compound & symmetry & functional & result \\
\hline
ordered Ba0.5Sr0.5PbO3 & P21/m & r2SCAN & crystal density 7.97 g cm⁻³; formation energy ΔEcp relative to the most competing phases 12 meV per atom; E_coh per atom 4.56 eV atom⁻¹ \\
SrAg2As2 & I4/mmm & r2SCAN+rVV10 & crystal density 6.88 g cm⁻³; formation energy ΔEcp relative to the most competing phases 43 meV per atom; E_coh per atom 3.41 eV atom⁻¹; total density of states (TDOS) at EF 0.37 per eV per atom \\
PdF4 & P41212 & r2SCAN & formation enthalpy -1.33 eV atom⁻¹ \\
NbPO4 & Cmcm & r2SCAN & site magnetic moment (max.) 0.61 Bohr magnetons; volume magnetization μ0M 0.00 T; energy by which FM order is favored over the best competing order -86 meV per magnetic atom \\
BeSbF5 & P-3m1 & r2SCAN+rVV10 & average volume per atom 15.7 Å^3/atom \\
LuZr4Tl3 & I4/mcm & r2SCAN & shear modulus G 47 GPa; Young's modulus 120 GPa \\
Si4CO6 & R3m & the learned potential PET-MAD, at its own relaxed structure and not DFT's & volume per atom (ML potential) 9.89 Å^3/atom; ΔE above competing phases (ML potential) 361 meV per atom \\
Tl2SiSe3 & P-1 & r2SCAN+rVV10 & net magnetization 0.00 μ_B/atom \\